According to r²SCAN + T-matrix and Boltzmann transport, a substitutional Li atom (Li_Si) in diamond cubic elemental silicon (space group Fd-3m) (charge -1, 2 unpaired electrons, no free-carrier scattering, 1e20 defects/cm³) (remark: this method missed its lab check on dopants that give free carriers; leaves out scattering by the defect's spin or reorientation; rough, as its electronic state depends on the k-points; rough, as an atom is too loosely held to be harmonic) has a mean phonon-defect scattering rate τ⁻¹ at 1 THz from the mass perturbation V_M alone of 0.014 ns⁻¹, a mean phonon-defect scattering rate τ⁻¹ at 1.5 THz from the mass perturbation V_M alone of 0.074 ns⁻¹, a mean phonon-defect scattering rate τ⁻¹ at 2 THz from the mass perturbation V_M alone of 0.24 ns⁻¹, a mean phonon-defect scattering rate τ⁻¹ at 3 THz from the mass perturbation V_M alone of 1.5 ns⁻¹, a mean phonon-defect scattering rate τ⁻¹ at 4 THz from the mass perturbation V_M alone of 8.3 ns⁻¹ and a mean phonon-defect scattering rate τ⁻¹ at 6 THz from the mass perturbation V_M alone of 37 ns⁻¹.

According to HISS + transition-state theory with r²SCAN prefactors, O-vacancy defect in low-density a-InGaZnO4 (5.53 g cm⁻³) (mean over samples) (remark: a learned potential made the glass; not checked against measurements) has an activation energy of diffusion for the defect in the +2 charge state, 100–400 °C of 1.62 eV.

According to HSE06-D3(BJ)//r²SCAN+rVV10, the reaction O-MoCl4* + iPrOH → O-MoCl3(OiPr)* + HCl (co-reactant's ligand exchange; following O-H* + MoCl5 → O-MoCl4* + HCl; the grafted Mo is bonded to one O of the surface) on α-cristobalite SiO2(101) with 4.9 single silanols per nm² (1.63 nm² cell) (remark: not checked against measurements) has a ΔE_ads before reaction (negative if bound) of -1.11 eV, an E_rxn (separated products vs. separated reactants) of 0.10 eV, a best-site reaction energy including product desorption, from separated reactants to separated products (best of the sites found) of -0.45 eV, a product-complex energy relative to the separated reactants (products adsorbed, not yet desorbed) of -0.24 eV and an energy needed to release the adsorbed product into the gas phase of 0.33 eV.

At the r²SCAN+rVV10 level, atomic N adsorbed on chlorinated monoclinic HfO2(-111), with 2.3 terminal Cl and 6.9 bridging Cl per nm² (coverage 0.76 per nm²) (remark: at best metastable, as a reacted form is lower in r2SCAN+rVV10) shows an adsorption-induced deformation energy of the surface of 0.75 eV, an interaction energy of adsorbate and substrate frozen in their adsorbed geometries of -1.59 eV, an E_c^nl contribution to E_ads of -0.11 eV, a ΔE_ZPE on adsorption of 0.08 eV and a top harmonic vibrational wavenumber of the adsorbate of 704 cm^-1.